Formula	Symmetry	measured	Functional	Result
As4CsGaSi3	Cm	-	r2SCAN	crystallographic density Dx 3.81 g cm⁻³; cohesive energy 3.54 eV atom⁻¹
BaBiCsSnTe5	Cmc21	-	r2SCAN+rVV10	ΔHf -0.86 eV atom⁻¹
F12P4Pt	I-43m	-	r2SCAN+D4	total magnetic moment per atom 0.00 μB/atom
MnO4V	Cmmm	-	r2SCAN+U	bulk modulus K 246 GPa
Ag2F	P-4m2	Ag2F (hexagonal, P-3m1): band gap 0 eV (a metal, no gap)	HSE06	computed bandgap 0.00 eV
CoO4S	I-4	-	PBEsol+U+V	d-state share of the valence band edge calculated with PBEsol+U+V 10 %; mean linear-response U 8.27 eV; mean extended Hubbard parameter V for metal–ligand pairs (linear response) 1.49 eV
CrHO2	R3m	CrHO2 (bracewellite, Pnma): density 4.286 g/cm³ (X-ray density)	r2SCAN+U+rVV10	crystallographic density Dx 4.11 g cm⁻³; energy relative to the most stable decomposition products 20 meV/atom
CrN	I4/mmm	CrN (NaCl type, Fm-3m): density 6.1 g/cm³ (X-ray density, X-ray powder diffraction); CrN (rock-salt, Fm-3m): cohesive energy 5.15 eV per atom	r2SCAN	crystallographic density Dx 4.22 g cm⁻³; energy relative to the most stable decomposition products 322 meV/atom; cohesive energy 4.68 eV atom⁻¹; N(EF) 0.23 per eV per atom
As5Br5N2S8	P1	-	r2SCAN+rVV10	total magnetic moment per atom 0.00 μB/atom
BaCaFe2O5	P4/mmm	-	r2SCAN	cell volume per atom 12.6 Å³ per atom
NiGaO(PO4)	C2/m	-	r2SCAN	modulus of rigidity 53 GPa; modulus of elasticity 134 GPa
Ge2MgSm2	P4/mbm	-	PBE	ΔHf -0.78 eV atom⁻¹